Calculated properties

We ran LDA on a substitutional Ag impurity at the Zn site in cubic zinc sulfide (25% Ag substitution) (remark: doubtful) and found that its net magnetic moment of the simulation cell (spin only) is 0.304 Bohr magnetons and its maximum local spin moment is 0.069 Bohr magnetons.
We ran HSE on a freestanding sheet of TiHf₂S₆ in C2/m, monoclinic (1-layer) and found that its conduction band minimum below the vacuum level is 5.27 eV.
When P substituting for C (next to 3 Nb and 3 Ta) in Ta2NbC3 in P-3m1 (1 in 12) is calculated with r²SCAN, the lattice parameter a is 3.200 Å, the cell parameter along the c axis is 7.851 Å, the mean distance between the dopant and its 6 nearest neighbours is 2.426 Å and the volume change per atom is 3.785 %.
We ran r2SCAN+rVV10 on a freestanding sheet of GST124 in R3m, rhombohedral (1-layer) and found that its calculated VBM–CBM gap is 0.50 eV.
When a neutral Zn-site vacancy in ZnCdSSe in R3m, rhombohedral (28-atom supercell, elemental reference states) is calculated with MACE-MPA-0 (machine-learned potential), the formation energy is 2.74 eV.
When a substitutional I impurity at the S site (next to 6 Mg) in Mg₂Cd₄S₃Se₃ in P3̄m1, trigonal (1 in every 9 substituted) is calculated with GGA-PBE (remark: doubtful), the substitutional energy is 0.66 eV.
We ran GGA-PBEsol on the (112̄0) facet of TiSi₃C₄ in P3m1, trigonal (slab thickness = 7.8 Å) and found that its VBM depth below vacuum is 4.90 eV.
We ran MACE-MPA-0 (machine-learned potential) on Ti2AlGaO6 in R3 and found that its volume per atom is 10.1 Å^3/atom.
When Ni₂WMoTi₄Si₈ in Cm, monoclinic is calculated with PET-OMat-S (machine-learned potential), the heat of formation is -0.43 eV/atom.
When a substitutional Al impurity at the Pb site (3-fold site) in ZnPbSSe in P3m1, trigonal (12.5% Al substitution) is calculated with PBE+D3 (remark: doubtful: the moment doesn't fit the electron count, so bands are partly filled on this k-mesh), the net magnetic moment of the simulation cell (spin only) is 0.667 Bohr magnetons and the maximum local spin moment is 0.111 Bohr magnetons.
When the (110) facet of rock-salt lithium chloride in Fm3̄m, cubic (slab thickness = 3.6 Å) is calculated with HSE06+D3(BJ), the VBM depth below vacuum is 7.97 eV.
When zinc-blende boron phosphide in F4̄3m, cubic is calculated with LDA, the calculated VBM–CBM gap is 1.15 eV. Experiment gives it a band gap of 2.0 eV (adamantine, 300 K).
When the (10-10) surface of Lu in P63/mmc (18.2 Å film) is calculated with GGA-PBE, the surface energy per unit area is 1.07 J/m2.
We ran HSEsol on the (11-20) surface of LaAgO2 in P63/mmc (9.6 Å film) and found that its calculated minimum vertical band gap is 3.576 eV.
When KNaPt4Se3S3 in Cm is calculated with GGA-PBE, the heat of formation is -0.62 eV/atom.
When the (111) surface of HfRh3 in Pm-3m (9.1 Å film) is calculated with GGA-PBE, the D(E) averaged from about 0.2 eV below to about 0.2 eV above EF is 1.035 states/eV per atom.